DFT results

BaSn₂Sb₂ in R3̄m, rhombohedral was studied in r2SCAN+rVV10, where its states at Fermi level with spin-orbit coupling equals 0.008 per eV per atom. TaPt in P4/mmm, tetragonal was studied in r2SCAN, where its states at Fermi level with spin-orbit coupling equals 0.49 per eV per atom and its cohesive energy with spin-orbit coupling equals 7.02 eV/atom. TiNiPtGa in I4̄m2, tetragonal was studied in r2SCAN, where its states at Fermi level with spin-orbit coupling equals 0.16 per eV per atom. Within r2SCAN, Y₃RuGa₃Sn₂ in P6̄2m, hexagonal is found to have a states at Fermi level with spin-orbit coupling of 0.28 per eV per atom. Cr2RhIr in Cmmm was studied in r2SCAN, where its states at Fermi level with spin-orbit coupling equals 1.09 per eV per atom and its cohesive energy with spin-orbit coupling equals 4.85 eV/atom. Ac₄Ir₂Se in R3̄m, rhombohedral was studied in r2SCAN+rVV10, where its states at Fermi level with spin-orbit coupling equals 0.20 per eV per atom. HfNiPt in P4/nmm, tetragonal was studied in r2SCAN, where its states at Fermi level with spin-orbit coupling equals 0.35 per eV per atom and its cohesive energy with spin-orbit coupling equals 6.07 eV/atom. Ce₃ThPu₂P₆ in C2/m, monoclinic was studied in r2SCAN, where its states at Fermi level with spin-orbit coupling equals 1.00 per eV per atom. Within r2SCAN, SrPtGeSi₂ in I4mm, tetragonal is found to have a states at Fermi level with spin-orbit coupling of 0.28 per eV per atom. Within r2SCAN, Ac₂Pd₂Au in Cmmm, orthorhombic is found to have a states at Fermi level with spin-orbit coupling of 0.62 per eV per atom. Ba₂AgBiO₆ in Fm3̄m, cubic was studied in r2SCAN, where its states at Fermi level with spin-orbit coupling equals 0.26 per eV per atom. Tl₂Mn₂SnSe₆ in C2/m, monoclinic was studied in r2SCAN+rVV10, where its states at Fermi level with spin-orbit coupling equals 0.34 per eV per atom. Within r2SCAN, Cr₂MnSnN in P4/mmm, tetragonal is found to have a states at Fermi level with spin-orbit coupling of 0.41 per eV per atom. Within r2SCAN+rVV10, TlPdTe in C2/m, monoclinic is found to have a states at Fermi level with spin-orbit coupling of 0.31 per eV per atom. La₂RhCuAu in P2₁/m, monoclinic was studied in r2SCAN, where its states at Fermi level with spin-orbit coupling equals 0.69 per eV per atom. Within r2SCAN, HfTiIr₂ in Cmcm, orthorhombic is found to have a states at Fermi level with spin-orbit coupling of 0.59 per eV per atom and a cohesive energy with spin-orbit coupling of 6.79 eV/atom. La₅In₂Bi in I4/mcm, tetragonal was studied in r2SCAN, where its states at Fermi level with spin-orbit coupling equals 0.89 per eV per atom. Within r2SCAN, Zr₂FeIr₃Si₄ in P4̄m2, tetragonal is found to have a states at Fermi level with spin-orbit coupling of 0.46 per eV per atom and a cohesive energy with spin-orbit coupling of 6.20 eV/atom. LaMgAu₄Sn₂ in R3̄m, rhombohedral was studied in r2SCAN, where its states at Fermi level with spin-orbit coupling equals 0.33 per eV per atom. HfZr₆Al in P4/mmm, tetragonal was studied in r2SCAN, where its states at Fermi level with spin-orbit coupling equals 1.17 per eV per atom and its cohesive energy with spin-orbit coupling equals 5.50 eV/atom. Ba3Sb2F in Cmcm was studied in r2SCAN+rVV10, where its states at Fermi level with spin-orbit coupling equals 0.28 per eV per atom. Ti₂NiPt in Pmmn, orthorhombic was studied in r2SCAN, where its states at Fermi level with spin-orbit coupling equals 0.43 per eV per atom and its cohesive energy with spin-orbit coupling equals 5.44 eV/atom. Ca₂Ir₃Ga₅ in Ibam, orthorhombic was studied in r2SCAN, where its states at Fermi level with spin-orbit coupling equals 0.46 per eV per atom. Within r2SCAN, Fe₆RhPt in P4/mmm, tetragonal is found to have a states at Fermi level with spin-orbit coupling of 0.48 per eV per atom and a cohesive energy with spin-orbit coupling of 4.92 eV/atom. Ag₆GaSb in P4/mmm, tetragonal was studied in r2SCAN, where its states at Fermi level with spin-orbit coupling equals 0.29 per eV per atom. Within r2SCAN, CoRh₆Ir₅ in Immm, orthorhombic is found to have a states at Fermi level with spin-orbit coupling of 1.04 per eV per atom and a cohesive energy with spin-orbit coupling of 5.69 eV/atom. Within r2SCAN, Y5RuAu2 in Pbam is found to have a states at Fermi level with spin-orbit coupling of 0.73 per eV per atom. Within r2SCAN, SrPd₂InSn in P2₁/m, monoclinic is found to have a states at Fermi level with spin-orbit coupling of 0.55 per eV per atom. CaLa9Sn2 in P4/mmm was studied in r2SCAN, where its states at Fermi level with spin-orbit coupling equals 1.18 per eV per atom. Within r2SCAN, Tl₄Cu₃F₁₀ in I4/mmm, tetragonal is found to have a states at Fermi level with spin-orbit coupling of 0.13 per eV per atom. Within r2SCAN, CeY₂Pb₇ in Cmmm, orthorhombic is found to have a states at Fermi level with spin-orbit coupling of 0.52 per eV per atom. Within r2SCAN+rVV10, BaAg2SnAs in I4mm is found to have a states at Fermi level with spin-orbit coupling of 0.25 per eV per atom.